crystal  symmetry  case  functional  result
α-neodymium metaborate  -  -  hybrid DFT (HSE06)  lattice thermal conductivity κ_a at room temperature (Boltzmann transport, HSE06 hybrid functional) 6.13 W/m·K; κ_L along b at room temperature (BTE, HSE06) 2.77 W/m·K; c-axis lattice thermal conductivity at room temperature from the Boltzmann transport equation with HSE06 3.13 W/m·K; phonon mean free path at which the normalized cumulative κ_L reaches 0.5 (BTE with HSE06, T = 300 K) 7.9 nm; mean lattice contribution to the thermal conductivity at room temperature with all elements monoisotopic (Boltzmann equation, HSE06) 5.02 W/m·K; Γ_4ph/Γ_total of heat-carrying modes (300 K, BTE, HSE06) 10.6 %
ZnBeSi2P4  I-4  temperature: 300, grain: 20, mass of: Zn, mass: 112.4  Boltzmann equation in r2SCAN, with Zn's mass set to 112.4  relative coherence contribution to the lattice thermal conductivity at room temperature (BTE, r2SCAN, one element's mass changed) 0.19 %; r2SCAN BTE 4ph share of heat-carrying phonon scattering at room temperature with mass substitution on one element 4.9 %; phonon MFP at 50% κ_L accumulation at room temperature from the r2SCAN BTE with the atomic mass of one element modified 571.2 nm; r2SCAN phonon thermal conductivity in the a direction at room temperature from Boltzmann transport theory with one element's mass artificially altered 31.32 W/m·K; b-axis lattice thermal conductivity at room temperature (BTE, r2SCAN) with the atomic mass of one element changed 31.32 W/m·K; κ_ph ∥ c (300 K, phonon BTE, DFT-r2SCAN, modified mass for one element) 28.19 W/m·K
GaY3N2  P63/mmc  -  DFT (r2SCAN)  shear modulus G 74 GPa; E-modulus 182 GPa
Nb2Ba4O9  P63/m  -  r2SCAN with the gap of HSE06, with independent particles  highest principal refractive index n_max (λ → ∞) 1.97; WDD single-effective-oscillator energy E_o 9.2 eV
PbCu2FeTe4  I-42m  -  DFT (r2SCAN)  V/N 29.3 Å³/atom
Hg2Sr3  P4/mbm  wavelength: 555, thickness: 10  DFT (PBEsol)  lowest plasma energy ħω_p over all polarisations 2.45 eV; middle principal plasma frequency normalised by the highest 0.79; spectral width of the transparent region above the lowest plasmon frequency 0.00 eV; spectral reflectance at 555 nm 70 %; plasmonic FOM (−Re ε/Im ε) at 555 nm 1.29; color coordinate L* 88
ZnMg3O4  Pmn21  -  DFT (r2SCAN)  V/N 11.8 Å³/atom
Zn2IrSc3  P-3m1  (10-10)-oriented surface  DFT (r2SCAN)  work function φ 3.58 eV
BeCdS2  Pna21  -  r2SCAN+rVV10  ρ_calc 4.08 g cm⁻³; formation energy ΔE_cp relative to the most competing phases 25 meV per atom; E_coh 3.83 eV/atom
zinc-blende cobalt(II) oxide  F-43m  -  Boltzmann equation in r2SCAN+U  mean fractional phonon linewidth ⟨Γ/ω⟩ at room temperature from r²SCAN+U 0.4 %
Cu5Ti  F-43m  (110)-oriented surface  DFT (r2SCAN)  surface formation energy 1.75 J/m²
huntite-type yttrium gallium borate  R32  -  DD-r2SCANH with spin-orbit coupling  offset of the lowest direct gap above the band gap computed with DD-r²SCANH 0.28 eV